First-principles data

r²SCAN+rVV10 run on Cs3Pu3SnS8 (R-3m, #166) finished: Pu spin moment magnitude (with SOC) = 4.42 μ_B, net spin moment with SOC = 13.99 μB per formula unit